| Crystal | System | Theory | Remark | Free-surface segregation energy from a substitutional site in bulk CoAl (negative if bound) (antisite atom on the SiC fracture surface) [eV] |
|---|---|---|---|---|
| Al substituting for Co at the CoAl(110)/Si-terminated 3C-SiC(111) coincidence interface | antisite areal density 1/0.90 nm⁻², 8:11 coincidence-site supercell, twisted by 12.4°, with 3.1% and -3.3% strain on SiC | DFT-r2SCAN | not checked against measurements; an idealized interface, with no sites tried inside the SiC; the host has moments that may be an artifact; may not be fully relaxed; the interface was relaxed in a higher electronic state; includes a transfer of charge that parted faces wouldn't have | -2.16 |